| Formula | Case | Functional | Remark | Result |
|---|---|---|---|---|
| bare GaAs(110) | band of the antisymmetric N-C stretch of CH3 bonded to N (one mode per cell) at the reacting site after the step SiMe3(NMe2) → SiMe3* + NMe2*, 1.4 nm² cell | r2SCAN+rVV10 | the product may have lower forms | mean length of the stretching bonds 1.444 Å; Cartesian force constant between the bond's two atoms (along the bond) 21.1 eV/Å² |
| 2H-AlN | pair made of hafnium substituting for aluminum and hafnium substituting for aluminum, charge -1, spin 1/2, about Cs symmetry, nucleus: Al with 4 N at 1.86 to 1.90 Å, 3.3 Å from the atom with the most spin, mean of 2 alike | PBEsol on HSE06 geometries | the isotropic part lacks core polarization | isotropic ²⁷Al hyperfine coupling a 17.4 MHz; axial ²⁷Al hyperfine coupling b (A∥ = a + 2b) 1.32 MHz |
| α-cristobalite SiO2(101) with a single-silanol density of 4.9 nm⁻² | band of the antisymmetric O-C stretch of CH bonded to two O (one mode per cell) at the reacting site after the step O-HfCl3* + HCOOH → O-HfCl2(O2CH)* + HCl (earlier: HfCl4 binds at O-H and loses Cl as HCl), computational cell 1.6 nm² in area | r2SCAN+rVV10 | not checked against measurements; the product may have lower forms | infrared intensity (per cell, field normal to the surface) 77 km/mol |
| monoclinic HfO2 | pair made of lutetium substituting for hafnium and fluorine substituting for oxygen, charge +1, spin 1/2, on the O site with 3 Hf at a mean 2.08 Å, about C1 symmetry, nucleus: O with 2 Hf at 2.13 to 2.15 Å and 1 Lu at 2.38 Å, with the most spin | HSE | - | net p spin on the atom (in its PAW sphere) 0.607 electrons |